Simulation summary

## rhombohedral Mg2TiGeO6 [R3]
MACE-MPA-0 (machine-learned potential) results
incompressibility: 158 GPa